Calculated properties

formula; space group; theory; E_f [eV per atom]
YSbO3; R-3, no. 148; r2SCAN+U; -2.7